HSE06 gives chromium in an interstitial position in Si (charge +1, spin 5/2, about Td symmetry, nucleus: Si with 4 Si at 2.35 to 2.42 Å and 1 Cr at 2.75 Å, 2.75 Å from the atom with the most spin, mean of 6 alike) a Voronoi atomic spin population ρ of 0.053 electrons, a local s-channel spin population (PAW-sphere projection) of -0.001 electrons, a net p-electron spin within the atom's projector augmented-wave sphere of 0.007 electrons and a d-projected spin magnetization within the atom's PAW sphere of 0.004 electrons. r2SCAN on HSE06 geometries predicts that a zirconium atom occupying a silicon lattice site in beta-Si3N4 (space group P6_3/m) (charge -1, spin 1/2, about Cs symmetry, nucleus: Si with 4 N at 1.66 to 1.77 Å, 2.94 Å from the atom with the most spin) has a Voronoi atomic spin population ρ of 0.012 electrons. PBEsol on HSE06 geometries gives a pair made of fluorine in an interstitial position and a nitrogen atom occupying a carbon lattice site in 4H-SiC (space group P6_3mc) (4H polytype, charge +1, spin 1/2, on the quasi-cubic site of C, about Cs symmetry, nucleus: Si with 4 C at 1.87 to 1.91 Å, 2.44 Å from the atom with the most spin) (remark: this charge is never the stable one) a Voronoi atomic spin population ρ of 0.003 electrons. DD-PBE0 on HSE06 geometries gives a manganese atom occupying a hafnium lattice site in baddeleyite-type HfO2 (charge +1, spin 2, about C1 symmetry, nucleus: Mn with 6 O at 1.84 to 2.07 Å, part of the defect and with the most spin) (remark: the ground state is unsure) a Voronoi atomic spin population ρ of 3.005 electrons. HSE06 gives a pair made of a germanium atom occupying a silicon lattice site and a carbon atom occupying an oxygen lattice site in α-quartz SiO2 (space group P3_221) (charge 0, spin 1, about C1 symmetry, nucleus: Si with 3 O at 1.60 to 1.62 Å and 1 C at 1.79 Å, 1.79 Å from the atom with the most spin) a Voronoi atomic spin population ρ of 0.043 electrons, a local s-channel spin population (PAW-sphere projection) of -0.005 electrons, a net p-electron spin within the atom's projector augmented-wave sphere of -0.002 electrons and a d-projected spin magnetization within the atom's PAW sphere of 0.017 electrons. r2SCAN on HSE06 geometries predicts that the nitrogen vacancy in sinoite (Si2N2O) (charge +2, spin 1/2, about C1 symmetry, nucleus: Si with 1 O at 1.59 Å and 2 N at 1.68 to 1.69 Å, 3.09 Å from the atom with the most spin) (remark: this charge is never the stable one) has a Voronoi atomic spin population ρ of 0.269 electrons.